DFT results

| Crystal | System | Method | Remark | Result |
|---|---|---|---|---|
| α-cristobalite SiO2(101) surface with 4.9 single silanol groups per nm² | band of the Si-O stretch of O bonded to Hf and Si (mixed with the Hf-O stretch of O bonded to Hf and Si; one mode per cell) at the reacting site after the step O-HfI3* + H2S → O-HfI2(SH)* + HI (earlier: HfI4 binds at O-H and loses I as HI), A_cell = 1.6 nm² | PBEsol | not checked against measurements; the product may have lower forms; rough, from few k-points | infrared band strength per cell, summed over the two in-plane axes 190 km/mol |
| bare Rh(111) | band of the Mo-F stretch of F bonded to Mo (one mode per cell) at the reacting site after the step MoF6 → MoF5* + F*, 1.0 nm² cell | rev-vdW-DF2 | not checked against measurements; the product may have lower forms | IR intensity per cell with the field normal to the surface 70 km/mol |
| uncovered (0001) face of ruthenium | band of the skeletal bend at C bonded to O, two Ru and W (mixed with the W-C stretch of C bonded to O and W; the 2nd highest in wavenumber of 3 such; one mode per cell) at the reacting site after the step W(CO)6 → W(CO)5* + CO*, A_cell = 1.0 nm² | PBEsol | not checked against measurements; the product may have lower forms | IR intensity per cell with the field normal to the surface 0.7 km/mol |
| H–Si(111) (one Si–H bond per surface Si) | band of the rock of CH3 bonded to Si (the higher in wavenumber of 2 such; 3 modes per cell) at the reacting site after the step Si-H* + SiMe3(NMe2) → Si-SiMe3* + HNMe2, A_cell = 1.2 nm² | PBEsol | not checked against measurements; the product may have lower forms | IR intensity per cell with the field normal to the surface 68 km/mol |
| β-Si3N4(0001) surface terminated with 6.0 NH2 and 6.0 NH per nm² | band of the symmetric C-H stretch of CH2 bonded to two C (one mode per cell) at the reacting site after the step N-H* + Si(nPr)(OMe)3 → N-Si(nPr)(OMe)2* + MeOH, A_cell = 1.5 nm² | PBEsol | not checked against measurements; the product may have lower forms | IR intensity per cell with the field normal to the surface 3.0 km/mol |
| uncovered (110) face of molybdenum | band of the symmetric stretch of H bonded to B and Mo (mixed with the antisymmetric stretch of H bonded to B and Mo; the highest in wavenumber of 3 such; one mode per cell) at the reacting site after the step BH3 → BH2* + H*, A_cell = 1.1 nm² | r2SCAN+rVV10 | not checked against measurements; the product may have lower forms | IR intensity per cell with the field normal to the surface 0.0 km/mol |
| unpassivated Ge(100) reconstructed into asymmetric dimers with p(2×2) periodicity | band of the rock of CH3 bonded to N (the 3rd highest in wavenumber of 4 such; one mode per cell) at the reacting site after the step SiMe3(NMe2) → SiMe3* + NMe2*, A_cell = 1.3 nm² | PBEsol | not checked against measurements; the product may have lower forms; rough, from few k-points | infrared band strength per cell, summed over the two in-plane axes 5.5 km/mol |
| amorphous InGaZnO4 surface carrying 6.9 × 10¹⁴ OH/cm² | band of the In-O stretch of OH bonded to Ga and In (mixed with the skeletal bend at OH bonded to Ga and In; skeletal bend at Mo bonded to Cl and four O; one mode per cell) at the reacting site before the step O-H* + O-MoO2Cl* → (O)2MoO2* + HCl (earlier: MoO2Cl2 binds at O-H and loses Cl as HCl), A_cell = 1.2 nm² | PBEsol | not checked against measurements; one small patch, and a learned potential made the glass; less sure, as it couples to atoms that were held; rough, from few k-points | infrared band strength per cell, summed over the two in-plane axes 110 km/mol |
| amorphous HfO2 with 6.7 OH per nm² | band of the antisymmetric Hf-O stretch of OH bonded to two Hf (one mode per cell) at the reacting site after the step O-H* + HfCl4 → O-HfCl3* + HCl, 1.2 nm² cell | PBEsol | not checked against measurements; one small patch, and a learned potential made the glass; the product may have lower forms; rough, from few k-points | infrared band strength per cell, summed over the two in-plane axes 190 km/mol |
| uncovered (111) face of copper | band of the antisymmetric Mo-C stretch of C bonded to Mo and O (3 modes per cell) at the reacting site after the step Mo(CO)6 → Mo(CO)5* + CO*, A_cell = 0.9 nm² | PBEsol | not checked against measurements; the product may have lower forms | IR intensity per cell with the field normal to the surface 0.0 km/mol |
| AlN(10-10), with one OH on each top Al and one H on each top N | band of the O-H stretch of weakly hydrogen-bonded OH bonded to Al and Mo (one mode per cell) at the reacting site after the step O-H* + MoO2Cl2 → O-MoO2Cl* + HCl, 0.9 nm² cell | r2SCAN+rVV10 | not checked against measurements; the product may have lower forms | IR intensity per cell with the field normal to the surface 6.4 km/mol |
| hydroxylated α-Al2O3(0001) (15.3 bridging OH/nm²) | band of the bend of CH bonded to two C (mixed with the C-C stretch of CH bonded to two C; the 4th highest in wavenumber of 9 such; one mode per cell) at the reacting site after the step O-H* + SiPh(OMe)3 → O-SiPh(OMe)2* + MeOH, A_cell = 1.4 nm² | PBEsol | not checked against measurements; the product may have lower forms | IR intensity per cell with the field normal to the surface 0.4 km/mol |
| Ir(111), with a quarter layer of O in fcc hollows (2×2) | band of the bend of IrH bonded to 9 Ir (the higher in wavenumber of 2 such; one mode per cell) at the reacting site after the step Pt(MeCp)Me3 → C9H15Pt* + H* (Pt(MeCp)Me3 dissociates at a C-H bond of the ring's methyl), 1.0 nm² cell | r2SCAN+rVV10 | not checked against measurements; the product may have lower forms | IR intensity per cell with the field normal to the surface 0.3 km/mol |
| hydroxylated (001)-oriented monoclinic ZrO2 surface with 7.5 × 10¹⁴ bridging OH/cm² | band of the O-H stretch of hydrogen-bonded OH bonded to two Zr (the higher in wavenumber of 2 such; 2 modes per cell) at the reacting site after the step O-H* + SiMe3(NMe2) → O-SiMe3* + HNMe2, A_cell = 1.1 nm² | r2SCAN+rVV10 | not checked against measurements; the product may have lower forms | IR intensity per cell with the field normal to the surface 2.3 km/mol |
| bare Co(0001) | band of the C-H stretch of CH bonded to two C (2 modes per cell) at the reacting site after the step aniline → NHPh* + H* (aniline dissociates at a bond to H), 0.8 nm² cell | PBEsol | not checked against measurements; the product may have lower forms | IR intensity per cell with the field normal to the surface 0.0 km/mol |
| bare GaAs(110) | band of the symmetric C-H stretch of CH3 bonded to Si (3 modes per cell) at the reacting site after the step SiMe3(NMe2) → SiMe3* + NMe2*, A_cell = 1.4 nm² | PBEsol | not checked against measurements; the product may have lower forms; rough, from few k-points | infrared band strength per cell, summed over the two in-plane axes 46 km/mol |